DFT results

Crystal & Symmetry & Method & Result \\
\hline
CrSbS$_{2}$ & P2$_{1}$/m, No. 11 & DFT (r2SCAN) & N(E$_{F}$) including spin-orbit coupling 0.13 per eV per atom \\
LiNiAsO$_{4}$ & Pnma, No. 62 & r2SCAN+U & bulk modulus B 101 GPa \\